r2SCAN+rVV10 gives FH₂NaO₇S₂ (space group P1̄, triclinic) a crystallographic density Dx of 2.17 g/cc, an E_hull (compound itself excluded from the hull) of 16 meV atom⁻¹ and an atomization energy per atom of 4.07 eV per atom. r2SCAN+U predicts that Mn2FeBr3Cl3 (space group Pmn21) has a largest altermagnetic splitting between spin-up and spin-down bands of 0.20 eV, an avg. altermagnetic splitting ΔE_avg of 0.049 eV and an E(lowest non-altermagnetic order) − E(lowest altermagnetic order) of 9.3 meV per magnetic atom. r2SCAN+rVV10 gives NiSiS (space group Pca21) a volume per atom of 13.8 A^3/atom. r2SCAN gives Ir₂Li₃Si₆ (space group P3m1, trigonal) a ΔEf of -0.38 eV per atom. HSE06 gives Te₂Cl (ditellurium chloride) (space group C2/m, monoclinic) a calculated E_gap of 1.14 eV. r2SCAN gives Ba₄Cu₃O₁₂Re (space group R3̄m, rhombohedral) a calculated Eg (direct) of 0.34 eV. r2SCAN predicts that BiCsPt (space group P2₁3, cubic) has a volume per atom of 35.1 A^3/atom. r2SCAN predicts that CuFe₂Pt₄Rh (space group P4mm, tetragonal) has a ΔEf of -0.23 eV per atom. r2SCAN+U predicts that Bi₄CoNiO₈ (space group P4̄, tetragonal) has a crystallographic density Dx of 8.12 g/cc and an E_hull (compound itself excluded from the hull) of 26 meV atom⁻¹. r2SCAN gives BaCu₂O₃ (space group I4₁/amd, tetragonal) a calculated Eg (direct) of 1.00 eV. DD-RSH-CAM gives HSSc (space group P6₃/mmc, hexagonal) a calculated E_gap of 1.94 eV. LAK predicts that Rb2K2ZnP2 (space group R-3m) has a volume per atom of 36.4 A^3/atom. PBE0 gives Cs2NaYCl6 (space group Fm-3m) a calculated Eg (direct) of 7.32 eV, a crystallographic density Dx of 3.08 g/cc and an E_hull (compound itself excluded from the hull) of -22 meV atom⁻¹. r2SCAN+U predicts that F₉Na₅V₂ (space group Cm, monoclinic) has a total magnetic moment per atom of 0.00 μ_B/atom. r2SCAN predicts that CuP₃Zr₅ (space group Amm2, orthorhombic) has a ΔEf of -1.06 eV per atom. HSEsol gives Cu₂Mg₂SSe₂ (space group P3m1, trigonal) a calculated Eg (direct) of 1.94 eV, a crystallographic density Dx of 4.93 g/cc and an E_hull (compound itself excluded from the hull) of 35 meV atom⁻¹.